## compacted SiO2 glass, one H2O molecule, at one cell's lowest site, centred 1.6 Å from the nearest atom of the undisturbed glass, closest contact H to O 1.64 Å, at rest
r2SCAN+rVV10 results
remark: the glass is a bond-switching model
total Bader charge of the molecule: -0.03 e
maximum bond length in the molecule: 0.996 Å
largest single-atom displacement of the glass network: 1.01 Å
energy cost of deforming the glass: 1.69 eV

## low-density amorphous InGaZnO4 (5.53 g/cm³), In atom (with a share of the trapped electrons; neighbours O at 2.09, 2.23, 2.31 and 2.42 Å; nearest metal Zn at 2.79 Å; 1.69 Å from the defect) at an O vacancy holding one H (charge -1; as H on metal; the missing O was bonded to 2 In and 1 Zn; nearest metals Zn at 1.7 Å, In at 1.7 Å, In at 2.3 Å, Zn at 3.2 Å and In at 3.3 Å)
HSE06 on r2SCAN geometries results
remark: such values missed their lab check, which had only other elements; a learned potential made the glass; metals trap two of the electrons, and in HSE06 such forms are almost never as stable as charge +1
¹¹⁵In quadrupolar coupling constant C_Q: -249 MHz
electric-field-gradient (EFG) asymmetry η: 0.58

## adsorbate-free AlAs(110), reaction InCl(g) → InCl* (adsorption of a growth species), 1.36 nm² cell
HSE06-D3(BJ)//r2SCAN+rVV10 results
remark: not checked against measurements
adsorption energy (negative if bound): -2.12 eV

## Al3Sc in Pm-3m, Sc-site Ti, rich limits set by the pure elements or spontaneous vacancies, ignoring other compounds
DFT (r2SCAN) results
remark: not checked against measurements
dissolution energy of Ti from bulk Ti (Al-rich): -1.61 eV
dissolution energy of Ti from bulk Ti (Sc-rich): 0.35 eV

## clean m-ZrO2(-111), ligand transfer O* + Hacac → O-H* + acac*, which hands acac to a top Zr atom (originally bonded to 6 O), 1.33 nm² cell
r2SCAN+rVV10 results
remark: not checked against measurements
E_ads before reaction (negative = bound): -1.67 eV
energy of the product relative to the separated reactants: -2.43 eV
reaction energy (from the separated reactants to the product, in the surface's lowest form found): -2.66 eV

## hydroxylated monoclinic HfO2(-111), with 2.3 terminal OH and 2.3 bridging OH per nm², Si atom (in Cl3Si; bonded to 3 Cl, and to 2 O of the surface) of reacted SiCl4 (split into Cl3Si (on Hf and O) and Cl (on Hf)), coverage 0.76 per nm²
r2SCAN+rVV10 results
remark: other products may be lower
distance from Si to its nearest bonded Cl neighbour: 2.12 Å
longest Si–Cl bond length: 2.15 Å
closest Si–O contact distance to the surface: 1.69 Å
longest adsorbate–surface Si–O bond: 1.75 Å
Δz above the uppermost heavy atom of the adsorbate-free surface: 0.7 Å

## 8-formula-unit anatase TiO2 supercell with 1 Hf substituted for Ti, (101) film at +2% biaxial strain, space group P1
DD-PBE0 on r2SCAN+rVV10 geometries results
remark: not checked against measurements
calculated band gap: 3.6 eV

## otherwise H-passivated Si(110) surface, reaction GeH3* + H* → GeH2* + H2(g) (elimination from an adsorbed fragment; the group's H leaves with the other site's H) at two bonded surface atoms (Si-GeH3 and Si-H), 1.25 nm² cell
r2SCAN+rVV10 results
remark: not checked against measurements; the path's product lies well above the lowest
E_rxn to fully separated products: 2.37 eV
energy of reaction to the adsorbed products (desorption not included): 2.28 eV
product desorption energy: 0.09 eV

## wurtzite Al0.75Sc0.25N with 2.08% Zn on the cation sublattice and 2.08% O on the anion sublattice, stress-free, one quasi-random Al35Sc12ZnN47O cell
r2SCAN+rVV10 results
V per cation: 22.49 Å3
ratio of lattice constants c/a: 1.557
mean u parameter: 0.3898

## vitreous Al2O3, one H2 molecule, at one cell's bottleneck, in a ring of 5 Al and 5 O atoms, centred 1.83 Å from the nearest atom of the undisturbed glass, closest contact H to O 1.95 Å
r2SCAN+rVV10 results
remark: not checked against measurements; a learned potential made the glass
permeation energy barrier ΔE_perm (top of the easiest pathway through the glass, with the free gas as zero): 1.91 eV
diffusion barrier (highest point on the lowest-barrier path through the glass, relative to the lowest-energy site): 1.74 eV
zero-point energy correction to the permeation barrier: 0.22 eV

## SiCl2I* → SiCl2* + I* step on ruthenium/silicon-terminated CsCl-type RuSi(110)
harmonic transition-state theory on r2SCAN+rVV10//rev-vdW-DF2 results
remark: the same calculation in rev-vdW-DF2 missed its lab check on barriers; the saddle has no imaginary mode on a rigid slab
log10 of the rate constant of the forward reaction in s⁻¹ at 200 °C: 10.5
log10 of the rate constant of the forward reaction in s⁻¹ at 300 °C: 10.9
log10 of the rate constant of the forward reaction in s⁻¹ at 400 °C: 11.2
log10 kb (s⁻¹ per site, unit coverages) at 300 °C: 9.1

## 4H-SiC, C-site B complexed with C-site B, 4H polytype, charge +1, spin 1/2, on the quasi-cubic site of C and the quasi-cubic site of C, about C1 symmetry, nucleus: B with 4 Si at 1.94 to 2.12 Å, part of the defect, 2.68 Å from the atom with the most spin
PBEsol on HSE06 geometries results
remark: probably depends on the cell's size
isotropic ¹¹B hyperfine coupling constant: 6.87 MHz
dipolar hyperfine coupling T of ¹¹B (A∥ = a_iso + 2T): 5.39 MHz
CQ(¹¹B): 2.52 MHz
Voronoi spin population of the atom: 0.073 electrons

## RhH* → Rh* + H* on the Al,Rh-terminated (110) face of RhAl
harmonic transition-state theory on RPBE//rev-vdW-DF2 results
log10 of the rate constant of the forward reaction in s⁻¹ at 200 °C: 11.7
log10 of the rate constant of the forward reaction in s⁻¹ at 300 °C: 11.9
log10 of the rate constant of the forward reaction in s⁻¹ at 400 °C: 12.1
log10 kb (s⁻¹ per site, unit coverages) at 300 °C: 11.8

## amorphous indium gallium zinc oxide with an atomic ratio of In:Ga:Zn = 2:1:1, Zn atom (bonded to 4 O; 3.72 Å from the defect) at an O vacancy (charge +2; the missing O was bonded to 2 In and 1 Ga; nearest metals In at 2.2 Å, Ga at 2.7 Å, Zn at 2.7 Å, In at 2.7 Å and Zn at 3.0 Å)
DFT (r2SCAN) results
remark: not checked against measurements; a learned potential made the glass; without the cell's charged background, about 0.2 eV higher per unit of positive charge; with the core hole its sign may differ
ΔEB(Zn 1s, initial state) with respect to the pristine-film Zn average: 0.09 eV
initial-state ΔBE(Zn 1s) vs. the same atom without the defect: 0.09 eV

## amorphous Ga-Zn-O with Ga:Zn = 5:1, O atom (bonded to 2 Ga and 1 Zn; 3.01 Å from the defect) at an O vacancy (charge +2; the missing O was bonded to 2 Ga and 2 Zn; nearest metals Ga at 2.2 Å, Ga at 2.4 Å, Zn at 2.5 Å, Zn at 2.7 Å and Ga at 3.0 Å)
HSE06 on r2SCAN geometries results
remark: such values missed their lab check; a learned potential made the glass; includes a lasting rearrangement of the glass
oxygen-17 quadrupolar coupling C_Q: -5.61 MHz

## Ca-doped Al0.75Sc0.25N in the planar-constrained layered hexagonal phase (12.5% cation substitution, compensating vacancies at 4.17% of N sites), stress-free, one quasi-random Al30Sc12Ca6N46 cell
DFT (PBEsol) results
remark: not checked against measurements; an electronic state is unsure
lattice parameter a: 3.490 Å
lattice constant c: 4.314 Å

## clean (100)-oriented TiN surface, reaction MoO2Cl2 → MoO2Cl* + Cl* at a full inhibitor layer of trimethoxy(phenyl)silane (bound by SiPh(OMe)3 → SiC8H11O2* + CH3O*; 1.1 per nm²), less one molecule per cell,, 1.78 nm² cell
r2SCAN+rVV10 results
transition-state Bader charge of the reacting Ti atom: 1.86 e
transition-state Bader charge of the reacting Mo atom: 1.67 e
transition-state Bader charge of the reacting Cl atom: -0.75 e

## amorphous In-Zn-O with In:Zn = 1:1, Zn atom (neighbours O at 1.97, 1.98, 2.04, 2.06 and 2.15 Å; nearest metal Zn at 2.81 Å; 3.72 Å from the defect) at interstitial H (charge 0; as H on metal; nearest metals Zn at 1.8 Å, Zn at 1.8 Å, In at 3.6 Å, In at 3.6 Å and Zn at 3.6 Å)
LAK on r2SCAN geometries results
remark: a learned potential made the glass; the isotropic part lacks core polarization; this form is never the stable one in HSE06
A_iso(⁶⁷Zn): -6.0 MHz
⁶⁷Zn hyperfine principal value (smallest in magnitude): -4.7 MHz
⁶⁷Zn hyperfine tensor eigenvalue of second-largest magnitude: -6.2 MHz
⁶⁷Zn hyperfine tensor eigenvalue of greatest magnitude: -7.1 MHz

## OCH2CF3⁻ + GaCl2 fragmentation channel in DEA to gaseous GaCl2(OCH2CF3)
ωB97M-V//ωB97X-D3(BJ) results
remark: not checked against measurements
0 K thermochemical threshold energy: 1.29 eV

## w-Al0.75Sc0.25N with 6.25% O on the anion sublattice and 2.08% compensating vacancies on the cation sublattice, (0001) film at +1% biaxial strain, one quasi-random Al35Sc12N45O3 cell
DFT (PBEsol) results
remark: not checked against measurements
longitudinal sound velocity v33^D: 8.80 km/s

## gas-phase dissociative electron attachment e⁻ + GeMe3(vinyl) → GeMe3⁻ + C2H3
PBE0-D3(BJ)//ωB97X-D3(BJ) results
remark: not checked against measurements
0 K thermochemical threshold energy: 2.57 eV

## beta-Si3N4 (0001) surface, 6.0 NH2/nm² + 6.0 NH/nm², reaction N-Hf(NMe2)3* + N2H4 → N-Hf(NMe2)2(NHNH2)* + HNMe2 (co-reactant's ligand exchange; following N-H* + Hf(NMe2)4 → N-Hf(NMe2)3* + HNMe2; the grafted Hf is bonded to one NH and one NH2 of the surface), 1.50 nm² cell
rev-vdW-DF2//r2SCAN+rVV10 results
remark: not checked against measurements
E_ads before reaction (negative = bound): -0.84 eV
reaction energy from separated reactants to separated products: -0.15 eV
best-site reaction energy including product desorption, from separated reactants to separated products (best of the sites found): -0.37 eV
energy of the adsorbed products relative to the separated reactants, before desorption: -0.57 eV
product desorption energy: 0.42 eV

## BN in F-43m, Cu in an interstitial position, charge -1, no free-carrier scattering, 1e20 defects/cm³, 300 K, relaxation-time approximation
HSE06 (partly with r2SCAN force constants) + T-matrix and Boltzmann transport results
remark: the same calculation in r2SCAN missed its lab check on dopants that give free carriers; the defect's scattering is probably a little low; from a small supercell, whose images affect the defect strongly
upper cutoff frequency for 50% of the cumulative phonon thermal conductivity: 9.0 THz
MFP below which phonons contribute 50% of the lattice thermal conductivity: 87 nm

## Ce-substituted Pca2₁ Hf0.5Zr0.5O2, 6.25% of cation sites, (001) film at -1% biaxial strain, one quasi-random Hf15Zr15Ce2O64 cell, single domain, axis 1 the long one and 3 along the polarization as counted from fluorite
DFT (PBEsol) results
remark: not checked against measurements
elastic stiffness C11: 400 GPa
elastic stiffness C22: 386 GPa
elastic stiffness C33: 387 GPa
elastic stiffness C23: 140 GPa
elastic stiffness C13: 131 GPa
elastic stiffness C12: 173 GPa

## GaH + Br channel of gas-phase GaHBr dissociation
PBE0-D3(BJ)//ωB97X-D3(BJ) results
remark: not checked against measurements
D_0: 2.48 eV

## the aqueous cleavage of the Si-O bond of Si(CH3)2(OH)-OSiH3 (a cluster model of a low-k organosilicate) by HF with H3O⁺, 3 further explicit waters, etchant at 1 mol/L, its parts already together, direct path with no adduct
PBE0-D3(BJ)/SMD//B3LYP-D4 results
remark: this method missed its lab check
ΔG of the reactant complex vs. separated reactants (25 °C): 18.0 kJ/mol
Gibbs free energy of the transition state (Si–F formation, Si–O cleavage, 3 H transfers) relative to the separated reactants at 25 °C: 86.2 kJ/mol
relative Gibbs energy of the post-reaction complex (25 °C, separated reactants as zero): 10.5 kJ/mol

## gas-phase reaction YCp2H → YCp2 + H
a collision-limit estimate on ωB97M(2)//PBE0-D3(BJ) results
remark: not checked against measurements
log10 k∞ (s⁻¹), upper bound, 200 °C: -17.7
log10 k∞ (s⁻¹), upper bound, 300 °C: -11.8
log10 k∞ (s⁻¹), upper bound, 400 °C: -7.6

## reaction Al(CH3)(Cp)* → Al(CH3)* + (Cp)* on Al-terminated Al3Ta(110)
r2SCAN+rVV10//rev-vdW-DF2 results
remark: the same calculation in rev-vdW-DF2 missed its lab check; the saddle has no imaginary mode on a rigid slab
activation energy (Ea) relative to the adsorbed reactant state: 0.33 eV

## electron-induced dipolar dissociation of gaseous HfCl4(C2H4) into Cl⁻ and HfCl3(C2H4)⁺
r2SCAN-D4//ωB97X-D3(BJ) results
remark: not checked against measurements
0 K thermochemical threshold energy: 7.67 eV

## beryllium- and hafnium-codoped wurtzite AlN, with 25% and 25% of cation sites occupied, respectively, stress-free, one quasi-random Al24Be12Hf12N48 cell
r2SCAN+rVV10 results
remark: this method missed its lab check
kt²: 16.5 %

## gaseous SiH(OSiH3), name: hydrido(siloxo)silicon
ωB97M-V//ωB97X-D3(BJ) results
remark: not checked against measurements
first vertical ionization energy: 8.99 eV
AIE: 8.38 eV
EA_v: 0.32 eV
adiabatic EA: 0.59 eV
anion vertical detachment energy: 0.81 eV

## gas-phase ion-pair formation e⁻ + SiBr(OMe)2 → Si(OMe)2⁺ + Br⁻ + e⁻
PBE0-D3(BJ)//ωB97X-D3(BJ) results
remark: not checked against measurements
0 K thermochemical threshold energy: 7.40 eV